DFT results

[DFT (PBEsol)] CsCl-type CdCa: cell length a = 3.769 Å, mass density = 4.728 g/cm^3, average nearest-neighbour interatomic distance = 3.264 Å, minimum interatomic distance = 3.264 Å [experimental value: a = 3.83 Å (bcc)]
[DFT (PBE)] Ba2ZrPbO6 [P4/mmm]: cell length a = 6.042 Å, lattice constant c = 4.293 Å
[DFT (PBE)] Ni2ZrTiO6 [R3], Sb substituting for Ni (site 1 of 2), 1 in 8: cell length a = 5.270 Å, lattice constant c = 14.12 Å, mean dopant-site bond length (CN = 6) = 2.247 Å, relative change in mean atomic volume = 3.932 %
[DFT (PBEsol)] W4Se7S, sheet: cell length a = 6.511 Å, separation of the outermost nuclei along the surface normal = 3.393 Å
[DFT (PBEsol)] NiPdSi [P3m1]: cell length a = 3.951 Å, lattice constant c = 5.590 Å, mass density = 8.490 g/cm^3, average nearest-neighbour interatomic distance = 2.352 Å, minimum interatomic distance = 2.230 Å
[DFT (PBE)] tetragonal SiS2 [I-42d], As atom occupying a S lattice site (AsS), 6.25% As substitution: cell length a = 5.636 Å, lattice constant c = 8.821 Å, mean dopant-site bond length (CN = 2) = 2.377 Å, relative change in mean atomic volume = 1.046 %
[DFT (PBE)] HgZnSSe [R3m], Cl substituting for Se, 14.3% Cl: cell length a = 4.169 Å, lattice constant c = 20.55 Å, mean dopant-site bond length (CN = 4) = 2.846 Å, relative change in mean atomic volume = 2.436 %
[PBE+D3(BJ)] HfGe2TiO8 [Pmm2], Cl atom occupying an O lattice site (ClO) (site 4 of 8), 6.25% Cl substitution: cell length a = 3.152 Å, b = 3.836 Å, lattice constant c = 11.16 Å, mean dopant-site bond length (CN = 4) = 2.494 Å, relative change in mean atomic volume = 0.573 %
[DFT (PBEsol)] CoMnTi2 [Fm-3m], vanadium atom occupying a Ti lattice site, 1 out of 16: cell length a = 5.842 Å, mean dopant-site bond length (CN = 8) = 2.498 Å, relative change in mean atomic volume = -0.540 %
[DFT (PBEsol)] Mo2W [P-3m1], Nb atom occupying a W lattice site (NbW), +1.2% biaxial strain in the (0001) plane (cubic {111}), 25% Nb substitution: cell length a = 4.493 Å, lattice constant c = 2.706 Å, mean dopant-site bond length (CN = 8) = 2.748 Å, relative change in mean atomic volume = 0.500 %
[DFT (PBEsol)] Fe3Mn3Si2 [P-6m2], Ga atom occupying a Si lattice site (GaSi) (site 1 of 2), 25% Ga substitution: cell length a = 4.996 Å, lattice constant c = 4.052 Å, mean dopant-site bond length (CN = 12) = 2.517 Å, relative change in mean atomic volume = 1.918 %
[DFT (PBEsol)] Al2Bi2Te3 [R-3m], Br substituting for Te (3-fold site), 1 in 12: cell length a = 4.070 Å, lattice constant c = 42.00 Å, mean dopant-site bond length (CN = 3) = 2.755 Å, relative change in mean atomic volume = 0.678 %
[DFT (LDA)] TiCs2BrICl4 [I4mm]: cell length a = 7.392 Å, lattice constant c = 9.629 Å, mass density = 4.180 g/cm^3, average nearest-neighbour interatomic distance = 2.655 Å, minimum interatomic distance = 2.317 Å
[PBE+D3(BJ)] MoW2TaS8 [P-6m2]: cell length a = 3.189 Å, lattice constant c = 24.11 Å
[DFT (LDA)] SnPbSe2 [Pmm2]: cell length a = 4.222 Å, b = 5.980 Å, lattice constant c = 4.227 Å, mass density = 7.528 g/cm^3, average nearest-neighbour interatomic distance = 2.949 Å, mean Se–neighbor distance (6 nearest neighbors) = 2.989 Å
[DFT (r2SCAN)] Hf4CN3 [Pm-3m], Zr atom occupying a Hf lattice site (ZrHf) (next to 2 C and 4 N), 1 out of 16: cell length a = 4.546 Å, mean dopant-site bond length (CN = 6) = 2.303 Å, relative change in mean atomic volume = 0.331 %
[DFT (PBEsol)] TaZrC2 [R-3m], B atom occupying a C lattice site (BC), 1 out of 14: cell length a = 3.217 Å, lattice constant c = 15.86 Å, mean dopant-site bond length (CN = 6) = 2.305 Å, relative change in mean atomic volume = 0.671 %
[DFT (PBEsol)] TaNbN2 [Pmm2]: cell length a = 2.930 Å, b = 8.596 Å, lattice constant c = 5.074 Å
[DFT (r2SCAN)] Sr4As2O [I4/mmm], Sb substituting for As, 1 in 10: cell length a = 4.865 Å, lattice constant c = 16.52 Å, mean dopant-site bond length (CN = 9) = 3.450 Å, relative change in mean atomic volume = 1.324 %
[PBE+D3(BJ)] Ga3InSe3S [P3m1], Cl atom occupying a Se lattice site (ClSe) (site 3 of 3), 8.33% Cl substitution: cell length a = 3.801 Å, lattice constant c = 16.01 Å, mean dopant-site bond length (CN = 3) = 2.607 Å, relative change in mean atomic volume = 0.285 %
[DFT (r2SCAN)] Al2GaIn2P5 [Cm]: cell length a = 6.904 Å, b = 3.986 Å, lattice constant c = 16.47 Å
[DFT (PBE)] AlCuSi2N4 [I-4], Pb atom occupying an Al lattice site (PbAl), 1 out of 4: cell length a = 4.471 Å, lattice constant c = 8.398 Å, mean dopant-site bond length (CN = 4) = 2.254 Å, relative change in mean atomic volume = 4.704 %
[DFT (PBEsol)] GaS, As atom occupying a S lattice site (AsS) in a sheet, 1 out of 18: cell length a = 3.624 Å, separation of the outermost nuclei along the surface normal = 4.695 Å, mean dopant-site bond length (CN = 3) = 2.395 Å, change in the in-plane area per atom = 1.627 %
[DFT (PBEsol)] NiO [R-3m]: cell length a = 2.925 Å, lattice constant c = 7.075 Å [experimental value: a = 4.18 Å (NaCl type, rhombohedrally distorted)]